Formula; Case; Theory; Remark; Passivation reaction energy (negative if exothermic) exchanging atoms with rhombohedral Sb and Si (Fermi level at mid-gap of Si) [eV]
SiO2 layer on Si(001) (model no. 3); Si dangling bond (backed by three Si, a centre of the Pb family) with Sb in place of the Si near the interface, depth in Si = 0.9 Å, relative to interface 1; r²SCAN; "one site in one model; not checked against measurements"; -0.91